| formula | symmetry | system | theory | workfunction [eV] |
|---|---|---|---|---|
| η′-Cu6Sn5 | - | (112)-oriented surface | DFT (r2SCAN) | 4.42 |
| TlSb (thallium antimonide) | C2/m | (100)-oriented surface | DFT (r2SCAN) | 3.56 |
| Pt2ZnGa | P4/mmm | (112)-oriented surface | r2SCAN+rVV10 | 4.71 |
| Zr5Si3 | I4/mcm | (321)-oriented surface | DFT (r2SCAN) | 3.64 |
| Y12Ni6Zn | Im-3 | (321)-oriented surface | DFT (r2SCAN) | 3.23 |
| Ni8Si | I4/mmm | (211)-oriented surface | DFT (r2SCAN) | 4.43 |
| TlHfSe2 | P-3m1 | (10-13)-oriented surface | r2SCAN+rVV10 | 3.66 |
| Mg2Ni3Zn | P63/mmc | (11-22) surface, no spin | DFT (r2SCAN) | 4.12 |